## Zn vacancy with added 2 H near the interface of amorphous Al2O3 on ZnO(11-20), located in ZnO, interface 1 at a distance of 2.3 Å
hybrid DFT (HSE06) results
remark: one site in one model; this method missed its lab check
thermodynamic charge-state transition energy (+2/0) from the valence band top of ZnO: 0.86 eV